| crystal | space group | theory | result |
|---|---|---|---|
| neodymium diselenide | P2_1/c, monoclinic | r2SCAN+rVV10 | first moment of the normalized phonon density of states 128 cm^-1; Debye temperature from the mean phonon frequency 246 K; maximum phonon gap 0 cm^-1; zero-point energy 23.8 meV atom⁻¹; specific heat at constant volume at 298 K 0.239 J/g·K |
| LiBa2ReN4 | P2_1/m, monoclinic | r2SCAN | average Li vibrational frequency ωav 422 cm^-1; average Ba vibrational frequency ωav 100 cm^-1; average Re vibrational frequency ωav 204 cm^-1; average N vibrational frequency ωav 476 cm^-1 |
| 2H-chromium diselenide | - | r2SCAN+rVV10 | first moment of the normalized phonon density of states 188 cm^-1; Debye temperature from the mean phonon frequency 361 K; maximum phonon gap 68 cm^-1; zero-point energy 35.0 meV atom⁻¹; specific heat at constant volume at 298 K 0.329 J/g·K |
| SrCaYBiO6 | P-1, triclinic | r2SCAN | average Sr vibrational frequency ωav 141 cm^-1; average Ca vibrational frequency ωav 185 cm^-1; average Y vibrational frequency ωav 198 cm^-1; average Bi vibrational frequency ωav 165 cm^-1; average O vibrational frequency ωav 373 cm^-1 |
| Sr7CaRh2O12 | R32, rhombohedral | r2SCAN | average Sr vibrational frequency ωav 142 cm^-1; average Ca vibrational frequency ωav 245 cm^-1; average Rh vibrational frequency ωav 251 cm^-1; average O vibrational frequency ωav 367 cm^-1 |
| magnesium silicon phosphide | Pna2_1, orthorhombic | r2SCAN | average Mg vibrational frequency ωav 245 cm^-1; average Si vibrational frequency ωav 351 cm^-1; average P vibrational frequency ωav 292 cm^-1 |
| TbAgTe2 | P-421m | r2SCAN+rVV10 | average Ag vibrational frequency ωav 67 cm^-1; average Tb vibrational frequency ωav 94 cm^-1; average Te vibrational frequency ωav 105 cm^-1 |
| Ba2Ag(BO3)2 | C2/m, monoclinic | r2SCAN | first moment of the normalized phonon density of states 429 cm^-1; Debye temperature from the mean phonon frequency 823 K; maximum phonon gap 210 cm^-1; zero-point energy 79.8 meV atom⁻¹; specific heat at constant volume at 298 K 0.389 J/g·K |
| NbRhSi | Pnma | r2SCAN | average Nb vibrational frequency ωav 180 cm^-1; average Rh vibrational frequency ωav 186 cm^-1; average Si vibrational frequency ωav 359 cm^-1 |
| Rb2CrF6 | Fm-3m, cubic | r2SCAN+U | average Rb vibrational frequency ωav 76 cm^-1; average Cr vibrational frequency ωav 377 cm^-1; average F vibrational frequency ωav 280 cm^-1 |
| CaGa2As2 | R-3m | r2SCAN | average Ca vibrational frequency ωav 163 cm^-1; average Ga vibrational frequency ωav 160 cm^-1; average As vibrational frequency ωav 162 cm^-1 |
| Sr3Fe2O5Br2 | I4/mmm, tetragonal | r2SCAN+U+rVV10 | average Sr vibrational frequency ωav 132 cm^-1; average Fe vibrational frequency ωav 263 cm^-1; average O vibrational frequency ωav 378 cm^-1; average Br vibrational frequency ωav 109 cm^-1 |